Computed values

Compound, Case, Method, Remark, Result
a-InGaO (In:Ga = 1:5), "O atom (bonded to 2 In and 2 Ga; 3.39 Å from the defect) at an O vacancy holding one H (charge -1; as H on metal; the missing O was bonded to 1 In and 2 Ga; nearest metals Ga at 1.7 Å, In at 1.8 Å, Ga at 2.2 Å, Ga at 3.2 Å and Ga at 3.3 Å)", HSE06 on r2SCAN geometries, "such values missed their lab check; a learned potential made the glass; metals trap two of the electrons, and in HSE06 such forms are almost never as stable as charge +1", ¹⁷O C_Q 2.40 MHz
O transport along the Σ5 (001) twist grain boundary in fcc Ir, -, RPBE, the same calculation in r2SCAN missed its lab check, "Q = E_f + Em along [310] (E_f = 0 if no defect must form) 1.56 eV; Q = E_f + Em along [-130] (E_f = 0 if no defect must form) 1.56 eV; change in diffusion activation energy from bulk to boundary (direction of lowest activation energy) -1.07 eV; lowest grain-boundary diffusion activation energy relative to bulk, including the segregation energy -2.39 eV"
Ge-I, "fluorine–nitrogen complex (F_i–N_Ge), at the measured lattice, charge 0, C1 but nearly Cs symmetry, atom: the defect's N, with 3 Ge as neighbours", r2SCAN, the structure may be metastable in r2SCAN, highest single-atom vibrational wavenumber with all other atoms frozen 557 cm-1; middle principal Einstein frequency of the atom with the rest of the lattice held fixed 531 cm-1; Einstein-oscillator wavenumber ν̃_E for one atom vibrating along its axis of smallest force constant in an otherwise rigid lattice 340 cm-1
m-HfO2, "copper–indium complex (Cu_i–In_Hf), charge +1, spin 1/2, about C1 symmetry, nucleus: Hf with 7 O at 2.04 to 2.25 Å, 3.78 Å from the atom with the most spin", HSE06, hardly checked against measurements for such a metal; the isotropic part lacks core polarization, isotropic hyperfine coupling constant of ¹⁷⁷Hf 3.00 MHz; ¹⁷⁷Hf anisotropic hyperfine parameter b (A∥ = a + 2b) 0.72 MHz
c-In2O3, "silver replacing indium (Ag_In), charge +1, spin 1/2, on the In site with 6 O at a mean 2.18 Å, about Ci symmetry, nucleus: In with 6 O at 2.13 to 2.28 Å, 3.37 Å from the atom with the most spin, mean of 2 alike", HSE06, -, NQCC of ¹¹⁵In 173 MHz; ηQ 0.58; net spin within the atom's Voronoi cell -0.003 electrons; Ns↑ − Ns↓ in the atom's PAW sphere -0.002 electrons; net p-electron spin within the atom's projector augmented-wave sphere -0.002 electrons
"OH-terminated SiO2(101) (α-cristobalite, single silanols, 4.9 OH nm⁻²)", "etch step (*O)3Si(CH3) + H2O(g) → (*O)2Si(CH3)(OH) + *OH (H2O breaking the Si-O back bond), 1.63 nm² cell", rev-vdW-DF2//r2SCAN+rVV10, r2SCAN+rVV10 missed its lab check on barriers, activation energy from the adsorbed state 1.99 eV
"a-SiOₓ (x = 1.5, Si44O66 model)", "reaction Si-O + H2 → Si-H + H-O of one molecule with one Si-O bond, at one 1.63 Å bond picked as typical, with the attacked Si bonded to 3 O and 1 Si, and the leaving O to 2 Si at an angle of 146° to the bond", r2SCAN+rVV10, the glass is a bond-switching model, zero-point shift in the energy of the molecular precursor state at the bond (free gas and empty glass as reference) 0.05 eV; transition-state ΔZPE with respect to the free molecule and the bare glass 0.13 eV; ZPVE contribution to the reaction energy ΔEr (w.r.t. the gas-phase reactant and guest-free glass) 0.25 eV
wet-etch scission of the Si-Si bond of the phosphorus-doped silicon model cluster SiF3-SiH2PH2 by OH⁻, "3 further explicit waters, etchant at 1 mol/L, associative path", PBE0-D3(BJ)/SMD//B3LYP-D4, this method missed its lab check, "G(first intermediate, adduct) − G(separated reactants) at 25 °C -62.6 kJ/mol; G(TS2) − G(separated reactants) for the Si–Si bond-breaking step at 25 °C 4.7 kJ/mol; G_rel of intermediate 2 after bond scission and attachment of a new group to the center (25 °C, reference: separated reactants) -13.2 kJ/mol; free energy of the product complex with respect to the isolated reactants at 25 °C -154.6 kJ/mol"